Computed values

GGA-PBE gives a (010)-oriented surface of ZrTiGe₂ (zirconium titanium germanide) (Amm2) (3.9 Å film) an electronic density of states near the Fermi level (within about 0.2 eV) of 1.261 states/eV per atom.